Calculated properties

Calculations on Hf2GeSiO8 [I-4] with r²SCAN yield an electron effective mass of 1.39 electron masses.
With LDA, we obtain for a nanosheet of niobium(IV) selenide (NbSe2) (two layers, turned 180°, Se over Nb) a theoretical band gap of 0.00 eV.
Calculations on Y2AlN3 [P-3m1] with PBEsol (remark: doubtful: it includes the strain energy of another functional's geometry) yield a formation energy of -1.53 eV per atom.
Calculations on a sheet of WS2 (two layers, turned 180°, S over S) with HSE06@PBE yield a theoretical band gap of 2.20 eV.